Calculations on rhombohedral Ho8Ir24B5 [R-3m] with r2SCAN meta-GGA (remark: 4f moments left out) yield a total magnetic moment per atom of 0.0 μB/atom.
Calculations on hexagonal BaSrCrRuO6 [P63mc] with r2SCAN meta-GGA yield a maximum atomic magnetic moment μ_max of 2.05 μ_B, a magnetization of 0.00 T and an E(lowest non-FM order) − E(FM) of -373.7 meV per magnetic atom.